Calculated properties

## trigonal Ti2Au2BN(0001) (P-3m1, trigonal)
r2SCAN results
workfunction: 4.8 eV

## tetragonal Mn3Co4Al(100) (I4/mmm, tetragonal)
r2SCAN results
workfunction: 4.5 eV

## tetragonal NbTe4(110) (P4/mcc, tetragonal)
r2SCAN+rVV10 results
workfunction: 4.0 eV

## tetragonal Nb3S5(100) (P4_2/n, tetragonal)
r2SCAN results
workfunction: 5.2 eV

## monoclinic Sc5O2N3(101) (C2/m, monoclinic)
r2SCAN results
workfunction: 2.0 eV

## hexagonal ScNb2AlB4(10-16) (P6_3/mmc, hexagonal)
r2SCAN results
workfunction: 4.1 eV

## cubic Ca3InO(110) (Pm-3m, cubic)
r2SCAN results
workfunction: 2.5 eV

## orthorhombic YbNiSn(210) (Pnma, orthorhombic), no spin
r2SCAN results
workfunction: 3.6 eV

## tetragonal LaYPd5Si2(102) (P4/mmm, tetragonal)
r2SCAN results
workfunction: 3.9 eV

## tetragonal TaW2B2(100) (P4/mbm, tetragonal)
r2SCAN results
workfunction: 4.7 eV

## hexagonal NaTi12B6N6S6(0001) (P-62m, hexagonal)
r2SCAN results
workfunction: 2.0 eV

## orthorhombic HoPt(110) (Cmcm, orthorhombic)
r2SCAN results
workfunction: 2.6 eV

## orthorhombic Fe5Co6Si(100) (Immm, orthorhombic)
r2SCAN results
workfunction: 4.9 eV

## SmFe2Si2 (I4/mmm), (001) surface, another cut, no spin
PBEsol results
workfunction: 2.2 eV

## tetragonal Ti2C(001) (I4_1/amd, tetragonal)
r2SCAN results
workfunction: 3.9 eV

## hexagonal CsK3(0001) (P6_3/mmc, hexagonal)
r2SCAN results
workfunction: 2.2 eV